[r²SCAN on HSE06 geometries] wurtzite aluminum nitride in P6_3mc, hexagonal, Ca_{Al}–Ca_{Al}, charge -1, spin 1/2, about Cs symmetry, nucleus: N with 4 Al at 1.87 to 1.91 Å, 2.83 Å from the atom with the most spin, mean of 2 alike: CQ(¹⁴N) = 0.18 MHz, Voronoi spin population of the atom = 0.049 electrons